Calculated properties

Within hybrid DFT (HSE06), triclinic Mg2Hf5O12 (P-1, no. 2) is found to have a computed bandgap energy of 6.33 eV. Within DFT (r2SCAN), monoclinic ZrNbGaGe3 (C2, no. 5) is found to have a computed bandgap energy of 0.00 eV. Within r²SCAN+rVV10, tetragonal Tl2In2SiSe6 (I4/mcm, no. 140) is found to have a magnetic moment of 0.00 μB per atom. Within hybrid DFT (HSE06), BaLaAlO4 (P212121) is found to have a computed bandgap energy of 6.07 eV.